DFT results

Formula	System	Functional	Remark	Result
NH<sub>3</sub>* dissociation into NH<sub>2</sub>* + H* on the Rh(211) surface at an acac coverage of 1.7 nm⁻²	1.78 nm² cell, acac: acetylacetonate	optB88-vdW//rev-vdW-DF2	not checked against measurements	reaction energy (each species adsorbed separately) -0.10 eV
dissociation of adsorbed cyclo[CH(SiCl)CHCHCHCH] into adsorbed Cp and adsorbed SiCl on Mo/Si-terminated tetragonal MoSi<sub>2</sub>(110)	-	optB88-vdW//rev-vdW-DF2	not checked against measurements	reaction energy (each species adsorbed separately) 0.26 eV
the reaction Al(dmap)I2* → AlI2* + dmap* on Al/Cu-terminated θ-CuAl2(101)	dmap: 1-dimethylamino-2-propoxide	r²SCAN+rVV10//rev-vdW-DF2	this method puts whole depositions too far uphill	reaction energy (each species adsorbed separately) 0.19 eV
non-crystalline CaMgSi<sub>2</sub>O<sub>6</sub>	reaction Si-O + HF → Si-F + H-O of one molecule with one Si-O bond, a single typical 1.65 Å bond between the attacked Si (bound to 4 O) and the leaving O (bound to 2 Si, bond angle 121°)	PBE0-D3(BJ) on r²SCAN+rVV10 geometries	the same calculation in r2SCAN+rVV10 missed its lab check on reaction energies; a learned potential made the glass; other bonds change too; the search is unsure in glasses with a metal	reaction energy (from the free gas and the empty glass, negative if favourable) 0.24 eV
3C-SiC(001)-2×1 with H on all other surface sites	reaction Cl* + H* → HCl(g) (recombinative desorption) at the two atoms of one dimer (Si-Cl and Si-H), 1.52 nm² slab cell	HSE06-D3(BJ)//r²SCAN+rVV10	not checked against measurements	reaction energy (to the separated products) 4.10 eV
GaN(10-10) surface with one NH<sub>2</sub> on every surface Ga atom and one H on every surface N atom	etch step *Ga + *NH2 + HCl(g) → *Ga-Cl + NH3(g) (HCl turning NH2 into NH3), periodic slab with a lateral area of 0.99 nm²	RPBE//r²SCAN+rVV10	not checked against measurements	reaction energy (from the separated reactants to the separated products) -0.91 eV; reaction energy (from the separated reactants to the separated products, at the best site found) -1.06 eV
reaction Si3H8* → SiH3SiH2* + SiH3* on Si-terminated MnP-type RhSi(011) (axes b < a < c) precovered with 4.4 PF3 per nm²	simulation cell of 1.58 nm² in the surface plane	rev-vdW-DF2	not checked against measurements; it may split as it lands; an adsorbed state may be short-lived	reaction energy (each species adsorbed separately) -0.48 eV
non-crystalline WO<sub>3</sub>	reaction W-O + HCl → W-Cl + H-O of one molecule with one W-O bond, a single typical 1.81 Å bond between the attacked W (bound to 4 O) and the leaving O (bound to 2 W, bond angle 124°)	PBE0-D3(BJ) on r²SCAN+rVV10 geometries	the same calculation in r2SCAN+rVV10 missed its lab check on reaction energies; a learned potential made the glass; its cells are open ones, with large voids; the search is unsure in glasses with a metal; the attacked bond doesn't fully break	reaction energy (from the free gas and the empty glass, negative if favourable) -0.07 eV
cleavage of hydrogen from surface-bound CH<sub>2</sub>CCH, with CH<sub>2</sub>CC and H both staying adsorbed, on Ni<sub>2</sub>Al<sub>3</sub>(10-11) terminated by aluminum	-	rev-vdW-DF2	not checked against measurements	reaction energy (each species adsorbed separately) 0.50 eV
clean InN(10-10) surface	reaction Si2H6(g) → SiH3* + SiH3* (dissociative adsorption; SiH3 goes to the N atom and SiH3 to the In atom) at two bonded surface atoms (bare In and bare N), 1.61 nm² slab cell	RPBE//r²SCAN+rVV10	not checked against measurements	reaction energy (from the separated reactants to the product) -2.00 eV
CH<sub>3</sub>OH(ads) → CH<sub>3</sub>O(ads) + H(ads) on Mo(321) at a CH<sub>2</sub>CHCH<sub>2</sub> precoverage of 2.7 nm⁻²	simulation cell of 1.11 nm² in the surface plane	optB88-vdW//rev-vdW-DF2	not checked against measurements; the layer rearranges into a higher form than its reference, and a lower one may exist	reaction energy (each species adsorbed separately) -1.70 eV
the reaction AlH* → Al* + H* on Pt(111)	-	RPBE//rev-vdW-DF2	this method puts whole depositions too far uphill	reaction energy (each species adsorbed separately) 0.16 eV
reaction Al(CH3CH(CH2)CH3)2(CH3)* → Al(CH3CH(CH2)CH3)(CH3)* + CH3CH(CH2)CH3* on Al-terminated D023-ZrAl3(110)	-	RPBE//rev-vdW-DF2	this method puts whole depositions too far uphill	reaction energy (each species adsorbed separately) -0.33 eV
non-crystalline Si<sub>2</sub>N<sub>2</sub>O	reaction Si-N + CH3OH → Si-OCH3 + H-N of one molecule with one Si-N bond, one site chosen for a low TS energy: bond length 1.73 Å, Si under attack bound to 1 O and 3 N, departing N bound to 3 Si at 93° and 156° from the bond	r²SCAN+rVV10	this method missed its lab check on reaction energies; a learned potential made the glass; the attacked bond doesn't fully break	reaction energy (from the free gas and the empty glass, negative if favourable) -0.01 eV
amorphous MgSiO3	reaction Si-O + HBr → Si-Br + H-O of one molecule with one Si-O bond, at one 1.66 Å bond picked for a low transition state and for a low product, with the attacked Si bonded to 4 O, and the leaving O to 1 Si and 2 Mg at angles of 93° and 115° to the bond	r²SCAN+rVV10	this method missed its lab check on reaction energies; a learned potential made the glass; other bonds change too; the search is unsure in glasses with a metal; the molecule splits at another bond first; the attacked bond doesn't fully break; counted from a lower form of the glass	reaction energy (from the free gas and the empty glass, negative if favourable) 0.47 eV
CH<sub>3</sub>OH(ads) → CH<sub>3</sub>O(ads) + H(ads) on Ru(0001) at a CH<sub>2</sub>CHCHCH<sub>2</sub> precoverage of 2.0 nm⁻²	simulation cell of 1.02 nm² in the surface plane	rev-vdW-DF2	not checked against measurements	reaction energy (each species adsorbed separately) -0.61 eV